Crystal & Symmetry & Method & Result & lab value \\
\hline
beta-Ta & P42/mnm & isotropic Eliashberg theory in r²SCAN & superconducting temperature by isotropic Eliashberg theory in r2SCAN 2.6 K & Ta (phase not stated): superconducting temperature 4.47 K (crystalline bulk element, uncharged) \\
Au2AgNa3Se3 & P21/m & r²SCANh & volume 29.8 Å³ per atom & - \\
ZnCu3Mg2 & R-3m & r2SCAN meta-GGA & net magnetic moment 0.00 μB per atom & - \\
monoclinic CoGe & - & DFT (PBEsol) & bulk modulus 172 GPa & - \\